First-principles data

amorphous In-Ga-Zn oxide (In:Ga:Zn = 2:3:1), O atom (bonded to 2 Ga and 1 Zn; 2.83 Å from the defect) at interstitial H (charge +1; as a hydroxyl; nearest metals Ga at 2.4 Å, Ga at 2.5 Å, Ga at 2.8 Å, Ga at 2.8 Å and In at 3.2 Å) by LAK on r2SCAN geometries (remark: such values missed their lab check; a learned potential made the glass) => C_Q(¹⁷O) 6.01 MHz
amorphous In-Ga mixed oxide with a molar In-to-Ga ratio of 1:1, O atom (bonded to 3 In; 3.00 Å from the defect) at interstitial H (charge +1; as a hydroxyl; nearest metals In at 2.6 Å, In at 2.7 Å, Ga at 2.8 Å, In at 2.8 Å and Ga at 2.9 Å) by LAK on r2SCAN geometries (remark: such values missed their lab check; a learned potential made the glass) => C_Q(¹⁷O) 3.94 MHz
amorphous indium gallium zinc oxide with an atomic ratio of In:Ga:Zn = 2:1:3, O atom (bonded to 2 Ga and 1 Zn at 1.85 to 1.91 Å), melt-quench model no. 1, without defects by LAK on r2SCAN geometries (remark: such values missed their lab check; a learned potential made the glass) => C_Q(¹⁷O) 4.66 MHz
amorphous indium gallium zinc oxide with an atomic ratio of In:Ga:Zn = 1:3:2, O atom (neighbours Ga at 1.81 Å (which has 4 O), Ga at 1.81 Å (3 O), Zn at 1.97 Å (4 O); 3.06 Å from the defect) at an O vacancy holding one H (charge 0; as H on metal; the missing O was bonded to 2 Ga and 1 Zn; nearest metals Ga at 1.8 Å, Ga at 1.9 Å, Zn at 2.6 Å, Ga at 3.5 Å and Zn at 3.6 Å) by LAK on r2SCAN geometries (remark: a learned potential made the glass; this form is never the stable one in HSE06) => l = 0 component of the spin population in the atom's PAW augmentation sphere 0.008 electrons, atomic p spin population (PAW sphere) 0.063 electrons
gas-phase reaction AlH2(OMe) → AlH + MeOH by ωB97M(2)//PBE0-D3(BJ) (remark: not checked against measurements) => enthalpy of reaction at 298 K 249.7 kJ mol⁻¹
Al3Zr [I4/mmm, tetragonal], Zr on Al's site paired with one Al vacancy, tetragonal D0₂₃ phase, Pearson symbol tI16 by r²SCAN (remark: this method missed its lab check on diffusion in compounds) => activation energy for migration within the ab plane 1.32 eV, Ea for diffusion in the a–b plane, formation energy included, stoichiometric material at 300 °C 4.41 eV, Em (⊥ c) from the lowest metastable minimum on the path 1.25 eV
zinc-blende Si0.5Ge0.5 [F-43m, cubic], Cd replacing Si, ordered compound, not a random alloy, M_tot(q = -1) = 1 μB, M_tot(q = -2) = 0 μB by DD-r2SCAN (remark: from an extrapolated curve; such barriers missed their lab check, and real ones can be far lower) => classical electron-capture energy barrier from the crossing of the configuration-coordinate curves, initial charge -1 0.28 eV
baddeleyite-type HfO2, C replacing O paired with C replacing O, charge +1, spin 1/2, on the O site with 3 Hf at a mean 2.08 Å and the O site with 3 Hf at a mean 2.08 Å, about C1 symmetry, nucleus: Hf with 5 O at 2.08 to 2.18 Å and 2 C at 2.22 to 2.29 Å, 2.29 Å from the atom with the most spin by DD-PBE0 on HSE06 geometries (remark: hardly checked against measurements for such a metal; the orbital term is left out, and may be large; the isotropic part lacks core polarization) => ¹⁷⁷Hf isotropic hyperfine parameter a_iso -24.1 MHz, axial hyperfine constant b of hafnium-177 with A∥ = a + 2b 15.9 MHz
amorphous In-Ga oxide (In:Ga = 3:1), In atom (neighbours O at 2.13, 2.14, 2.16 and 2.18 Å; H at 1.77 Å; nearest metal In at 3.18 Å; 1.77 Å from the defect) at interstitial H (charge -1; as H on metal; nearest metals In at 1.8 Å, In at 2.0 Å, Ga at 3.3 Å, Ga at 3.4 Å and Ga at 3.5 Å) by r2SCAN ΔSCF (remark: not checked against measurements; a learned potential made the glass; usually not the lowest form at this charge; includes a lasting rearrangement of the glass; without the cell's charged background, about 0.2 eV higher per unit of positive charge) => indium 3d core-level binding energy minus its mean value in the film without defects -0.09 eV
gaseous MoOF⁺, triplet, cation of: fluorooxomolybdenum by r2SCAN-D4//ωB97X-D3(BJ) (remark: the singlet is spin-contaminated, so the true gap is probably about twice this) => E(singlet) − E(triplet) 0.15 eV
single W atom on freestanding pristine monolayer GaSe by r2SCAN+rVV10 (remark: this method missed its lab check; the top is a crossing of two electronic states) => ΔETS for atom permeation, referenced to the gas-phase atom -0.65 eV, energy relative to bulk W at the transition state for passing through 7.71 eV
bare Cu(111), reaction Hf(OiPr)4 → C12H27HfO4* + H* (by C-H scission; Hf(OiPr)4 = tetraisopropoxohafnium) at a full inhibitor layer of butanethiol (bound by BuSH → C4H9S* + ½ H2; 6.1 per nm²), 1.48 nm² cell, gas at 10 Pa by transition-state theory on rev-vdW-DF2//r2SCAN+rVV10 (remark: not checked against measurements; a surface atom is drawn up, over an unknown barrier; from a constrained structure, not a true saddle; with estimated vibrations) => Arrhenius parameter Ea for the rate constant from the adsorbed state at 250 °C 3.54 eV, decadic logarithm of the rate coefficient in s⁻¹ for reaction out of the adsorbed state at 250 °C -22.2, log10 of the reactive uptake coefficient at 250 °C -37.0
gaseous In(OH)2⁺, singlet, cation of: dihydroxoindium by ωB97X-D3(BJ) => centre-to-ligand In–O distance 1.883 Å, O–In–O angle 171 degrees
hexagonal GaN, As replacing N, lowest-energy configuration for each charge state by r²SCAN (remark: not checked against measurements) => lowest diagonal component of the elastic dipole tensor in its principal axes, for charge state +1 and a Fermi level at the valence band edge (positive if it swells the crystal) 17.4 eV, median eigenvalue of Pij for q = +1 and EF = Ev (positive = lattice expansion) 22.4 eV, maximum principal elastic dipole, charge +1, EF − E_VBM = 0 (positive for expansion) 23.8 eV
SiN* dissociation to N* and Si* on the Al-terminated Al3Ta(110) surface by harmonic transition-state theory on rev-vdW-DF2 (remark: this method missed its lab check on barriers) => log10 kf(200 °C) in s⁻¹ 3.7, log10 kf(300 °C) in s⁻¹ 5.3, log10 kf(400 °C) in s⁻¹ 6.4
Mo(C2H4)F5* dissociation into MoF5* and C2H4* on Mo(110) by rev-vdW-DF2 (remark: this method puts whole depositions too far uphill) => ΔEr (each adsorbed species calculated separately) -1.32 eV
InGaZnO4 [P2/m], vanadium (V, which isn't a vacancy) on Ga's site, Ga and Zn ordered in rows, charge +1, spin 1/2, about Cs symmetry, nucleus: Zn with 4 O at 1.96 to 2.02 Å, 3.25 Å from the atom with the most spin, mean of 2 alike by HSE06 (remark: the isotropic part lacks core polarization) => ⁶⁷Zn A-tensor principal value closest to zero 5.35 MHz, middle ⁶⁷Zn A-tensor principal value (ordered by magnitude) 5.42 MHz, ⁶⁷Zn A-tensor principal value (largest by magnitude) 6.14 MHz
monoclinic TaS3, geometry optimized at the r²SCAN level, axis convention b < a < c by GGA-PBEsol (remark: without dispersion, so weakly bound layers or chains may lie too far apart) => mean Fermi velocity vF 5.41 ×10⁵ m/s
amorphous indium gallium zinc oxide with an atomic ratio of In:Ga:Zn = 1:4:1, O atom (bonded to 3 In at 2.03 to 2.10 Å), melt-quench model no. 2, without defects by LAK on r2SCAN geometries (remark: such values missed their lab check; a learned potential made the glass) => C_Q(¹⁷O) 5.76 MHz
single Ag adatom on free-standing monolayer h-BN with one B monovacancy under 4% biaxial tensile strain by rev-vdW-DF2 on r2SCAN+rVV10 geometries (remark: not checked against measurements; leaving the opening costs more) => out-of-plane migration barrier through the layer from the landing site 1.25 eV
gaseous Bi(OtBu)3 by PBE0-D3(BJ) => permanent dipole moment 2.48 D, energy of the highest-lying occupied molecular orbital -7.02 eV, calculated ΔE_HOMO-LUMO 6.40 eV, ZPE correction to the electronic energy 986.2 kJ mol⁻¹, S° at T = 298 K 650 J/(mol K), ω of the strongest IR band (harmonic) 968 1/cm
the aqueous cleavage of the Si-N bond of Si(NHSiH3)(OH)2-NHSiH3 (a cluster model of silicon nitride) by H3PO4, 3 further explicit waters, etchant at 1 mol/L, associative path by ωB97M-V/C-PCM//B3LYP-D4 (remark: this method missed its lab check) => complexation free energy at 25 °C (reactant complex minus separated reactants) 22.5 kJ mol⁻¹, Gibbs free energy change at 25 °C from the separated reactants to transition state 1 (Si-O bond-forming step) 41.9 kJ mol⁻¹, Gibbs free energy of the intermediate (adduct) relative to the separated reactants at 25 °C 5.5 kJ mol⁻¹, G(TS2) − G(separated reactants) for the Si–N bond-breaking step at 25 °C 12.3 kJ mol⁻¹, ΔG of the product complex vs. separated reactants (25 °C) -33.1 kJ mol⁻¹
a-Al2O3 with a surface OH coverage of 7.2 per nm², reaction O-H* + AlMe3 → O-AlMe2* + CH4 (AlMe3 = trimethylaluminium) at a full inhibitor layer of acetic acid (bound by AcOH + OH* → C2H3O2* + H2O; 5.4 per nm²), 1.11 nm² surface unit cell, gas-phase pressure of 10 Pa by transition-state theory on ωB97M-V//r2SCAN+rVV10 (remark: not checked against measurements; from a constrained structure, not a true saddle; one patch of a glass that a learned potential made; the reference layer relaxed to a lower form; the slab has a lower form; with estimated vibrations) => log₁₀ of the net reaction rate per surface site (s⁻¹) at 150 °C, side reactions ignored -1.7, log₁₀ of the net reaction rate per surface site (s⁻¹) at 250 °C, side reactions ignored -0.7, log₁₀ of the net reaction rate per surface site (s⁻¹) at 350 °C, side reactions ignored -0.8
polar Pca2₁ phase of HfO2 with 3.12 cat.% C, stress-free cell, one SQS of composition Hf31CO64, uniform +P to -P reversal, polar ↔ spacer layers by r²SCAN (remark: not checked against measurements) => energy barrier for polarization reversal 79.1 meV per formula unit, total energy change on polarization reversal with the dopant configuration frozen 56.3 meV per formula unit, Ps along c (ΔP/2) 45.4 μC cm⁻²